DFT results

compound	system	method	remark	log10 of the Eyring rate per bond in s⁻¹ (80 °C, 1 mol/L of etchant)
OH⁻ attack on a Ge(OH)3-OGe(OH)3 cluster representing GeO2 with Ge–O bond rupture in aqueous medium	no further explicit waters, etchant at 1 mol/L, associative path	r²SCAN-D4/SMD//B3LYP-D4	this method missed its lab check; the change with temperature is unreliable; with so few waters the barrier may be far off	8.0